Simulation summary

rev-vdW-DF2 gives fcc Ar (Fm-3m, #225) a Poisson's ratio (Hill average) of 0.277. When it is measured, the Poisson's ratio is 0.261 (solid, 76.8 K, Hill average of single-crystal elastic constants). SG4 predicts that KRuO3 (Pm-3m) has a Poisson's ratio (Hill average) of 0.265, a longitudinal speed of sound in a polycrystal of 7.685 km/s, a transverse speed of sound in a polycrystal of 4.345 km/s and an elastic Debye temperature of 637.2 K.